1. cubic ZnSe(111)A/rhombohedral SrUO4(01-12) heterointerface: r2SCAN+rVV10 with HSE06 band edges valence band offset ΔE_v (positive if lower in SrUO4) 2.33 eV, conduction band offset ΔE_c (positive if lower in SrUO4) 1.31 eV
2. P42/mnm TaO2(101) on I-42d AgInTe2(110): r2SCAN+rVV10 with HSE06 band edges (remark: this method failed a lab check: a barrier's change between two metals on one substrate) n-SBH 0.127 eV, p-SBH 0.670 eV